Computed values

Compound & Symmetry & Functional & Density of states within about 0.4 eV of the Fermi level [states/eV per atom] \\
\hline
monoclinic Y6CP2S3 & C2/m, no. 12 & DFT (PBEsol) & 0.248 \\
tetragonal Cu9Zn2Ge & P4/mmm, no. 123 & r2SCAN+SOC & 0.261 \\